Computed values

m-zirconium dioxide, Si replacing Zr (SiZr), spin-polarized, total moment 0 μB at charge state 0 and 1 μB at charge state -1, not the lowest-energy structure but a metastable one at charge state -1 | HSE06 (remark: such values missed their lab check) | structural relaxation energy of the q = 0 state from the atomic positions of the q = -1 state: 0.88 eV | S (q = 0, from the q = -1 geometry): 19 | accepting-mode phonon energy ħΩ for charge state 0, along the 0/-1 configuration coordinate: 38 meV | accepting-mode phonon energy ħΩ for charge state -1, along the 0/-1 configuration coordinate: 36 meV
reaction hfac* + HI* → Hhfac* + I* on Ru(0001), Hhfac: hexafluoroacetylacetone (enol), hfac: hexafluoroacetylacetonate | RPBE//rev-vdW-DF2 (remark: not checked against measurements) | reaction energy with each species adsorbed separately: -1.87 eV
hydrogenated amorphous silicon nitride (SiN:H) with 20% H (modelled as Si44N62H26), reaction Si-N + NH3 → Si-NH2 + H-N of one molecule with one Si-N bond, at one 1.72 Å bond picked as typical, with the attacked Si bonded to 4 N, and the leaving N to 3 Si at angles of 123° and 147° to the bond | r2SCAN+rVV10 (remark: barely checked against measurements; the glass is a bond-switching model; other bonds change too; probably about 0.2 eV too low, to judge by coupled cluster on molecules; the attacked bond doesn't fully break) | relative TS energy ΔE_TS (w.r.t. the gas-phase reactant and guest-free glass): 3.85 eV | reaction barrier measured from the molecule's most stable state beside the bond: 4.10 eV
non-crystalline Al₂O₃ with 7.2 surface OH groups per square nanometer, reaction O-H* + SiMe2(nBu)(NMe2) → O-SiMe2(nBu)* + HNMe2 (SiMe2(nBu)(NMe2) = butyl(dimethylamino)dimethylsilane), 2.22 nm² periodic slab model | r2SCAN+rVV10 (remark: this method missed its lab check on barriers; a lower path may exist; one patch of a glass that a learned potential made; the slab has a lower form) | activation barrier relative to the adsorbed state: 0.99 eV | energy of the transition state with respect to the separated reactants: -0.43 eV
rhodium aluminide [#221], F bound to the Al vacancy | RPBE on rescaled r2SCAN geometries (remark: not checked against measurements) | log₁₀(N_vac/N_host) for a trapped F fraction of 0.5 at T = 100 °C: -21.4 | log₁₀(N_vac/N_host) for a trapped F fraction of 0.5 at T = 400 °C: -12.3 | log₁₀(N_vac/N_host) for a trapped F fraction of 0.5 at T = 800 °C: -8.1
single Ta-for-Si substitution in the terminating Si plane of TaSi₂(10-12) | r2SCAN+rVV10 on rescaled rev-vdW-DF2 geometries (remark: the same calculation in rev-vdW-DF2 missed its lab check on pure metals) | E_sub (Ta replacing Si, solid Ta and Si as references): 2.28 eV | energy of the impurity at this site relative to the same kind of site 4.2 Å deep (negative means more stable here): 0.42 eV
wurtzite AlN [P63mc], interstitial Na, in the lowest form on its migration path | HSE06 (remark: depends on the cell's size; not checked against measurements) | Ω_rel for q = +1 with E_F at the valence-band maximum: 9.8 Å^3 | trace of the relaxation volume tensor for q = +1, E_F at the CBM: 16.8 Å^3
amorphous In-Zn oxide (In:Zn = 1:1), O atom (bonded to 2 In and 2 Zn at 1.89 to 2.15 Å), defect-free, quenched sample 4 | r2SCAN with semicore states (remark: such values missed their lab check; a learned potential made the glass) | ¹⁷O C_Q: 1.61 MHz